Calculated properties

Within HSE06, a hydrogen dopant on a phosphorus site (HP) in GaP is found to have a nearest-neighbour H–Ga distance, charge state -2 of 1.62 Å and a hydrogen displacement from the lattice site in the -2 charge state of 1.10 Å.
A hydrogen dopant on an oxygen site (HO) in corundum-type Ga2O3 was studied in DD-RSH-CAM, where its nearest-neighbour H–Ga distance, charge state +1 equals 1.89 Å and its hydrogen displacement from the lattice site in the +1 charge state equals 0.25 Å.